Calculated properties

near-interface carbon interstitial in SiO₂/4H-SiC(11̄00), 0.1 Å into the amorphous SiO2 from interface 1, bonded to 1 C + 1 O + 1 Si at charge +2, bonded to 1 C + 3 Si at charge -2; HISS (remark: one site in one model; includes a wider rearrangement of the stack; the same calculation in HSE06 missed its lab check); transition level above valence band of 4H-SiC (+2/0) 1.21 eV; transition level above valence band of 4H-SiC (0/-1) 3.19 eV